Simulation summary

According to the study of adsorption in BEEF-vdW (on RPBE's structures), the (0001) surface of RuIr2 (P-3m1) (slab: large) has a BEEF-vdW ensemble standard deviation of the SH adsorption energy of 0.17 eV.